Within DFT (r2SCAN), a neutral magnesium-on-cadmium antisite in orthorhombic ordered Mg0.5Cd0.5Te (space group Pmn21) (32-atom cell, from the pure elements) is found to have a formation energy of -1.0 eV.